Calculated properties

## Ga4BSb5 (I-4m2)
HSE06 results
theoretical band gap: 0.50 eV

## monoclinic PuCs2Br5Cl (Cm)
PBEsol results
longitudinal sound speed in the polycrystalline material: 1.919 km s⁻¹
speed of sound (shear waves, polycrystal): 1.003 km s⁻¹
ΘD (elastic): 101.7 K